Calculated properties

crystal; space group; theory; remark; result
B2 YbIn; -; r2SCAN; metallic, and in good metals electrons carry most of the heat; "bulk over shear modulus 1.94; longitudinal sound speed 2.99 km/s; transverse sound speed 1.65 km/s; mean sound speed 1.84 km/s; Debye temperature 183 K; minimum lattice thermal conductivity 0.39 W/(m K)"
tetragonal Ti₅Ge₃; No. 140; r2SCAN; -; net magnetic moment 0.0 μB per atom
La2RhZn2; C2/m; r2SCAN; -; "field gradient Vzz (Rh) -16.2 ×10²¹ V/m²; field gradient's asymmetry (Rh) 0.31"
Y2CoRhAl; Imm2; r2SCAN; -; largest spin moment within a sphere 1.04 μB